Simulation summary

formula  symmetry  theory  calculated E_gap [eV]
Rb2PtHgH6  P-3m1  hybrid DFT (HSE06)  2.88
monoclinic Rb2KInF6  -  hybrid DFT (HSE06)  7.66
RuSi64  P-43m  hybrid DFT (HSE06)  0.82
Rb2NaRhH6  P-3m1  hybrid DFT (HSE06)  4.48
BaSrSnSe4  Ama2  r2SCAN+rVV10  2.39
Ag2MoI4O14  C2/c  hybrid DFT (HSE06)  3.20
CsLiThTe3  Cmcm  hybrid DFT (HSE06)  2.31
LiBa2AgO4  P4/mmm  DFT (r2SCAN)  0.96
C2H6BF4N5  P-1  hybrid DFT (HSE06)  5.70
Sc2GeTe  R-3m  hybrid DFT (HSE06)  0.00
TlAg2AlSe4  I-4  hybrid DFT (HSE06)  1.02
V2Cr13  P-1  DFT (r2SCAN)  0.00
Np(HF2)F4  C2/m  r2SCAN+rVV10  1.40
K3Mn2Br2F5  I4/mmm  r2SCAN+U  4.39
Sc2TiIn  Ama2  DFT (r2SCAN)  0.00
PbRe2O6  R-3m  hybrid DFT (HSE06)  0.00
La2PdPt4Ge3  P-4m2  DFT (r2SCAN)  0.00
Y4CuGa12  Im-3m  DFT (r2SCAN)  0.00
Mg6GeO8  Fm-3m  GW (G0W0 from r2SCAN)  7.56
CoCl2·6H2O  C2/m  hybrid DFT (HSE06)  4.97
CsCaVO4  P21/m  hybrid DFT (HSE06)  5.64
Cs2(AsF6)Cl  R-3m  hybrid DFT (HSE06)  4.97
NbBr4 (niobium tetrabromide)  C2/m  hybrid DFT (HSE06)  1.76
CeTcIrSi2  I-4m2  DFT (r2SCAN)  0.00
Pb5SnS6  C2/m  hybrid DFT (HSE06)  0.52
GdLu7O12  I212121  DFT (r2SCAN)  3.98
Y2Sc3Sn2  C2/m  DFT (r2SCAN)  0.00
CoAuZn6  P4/mmm  DFT (r2SCAN)  0.00
ZnCr2O6  C2/m  hybrid DFT (HSE06)  2.31
Fe3Cr2Si3O12  Cc  r2SCAN+U  3.11
Cs3AmF7  Cm  DFT (r2SCAN)  1.28
Li3Sr2USe6  C2/m  hybrid DFT (HSE06)  2.23